Simulation summary

Compound & Symmetry & System & Method & Median speed of heat-carrying phonons along the lowest-κ direction [km/s] & Median heat-carrier lifetime in the least thermally conductive direction [ps] \\
\hline
ZnSnGe2O6 & C2/c & at 300 K & r²SCAN & 1.2 & 1.5 \\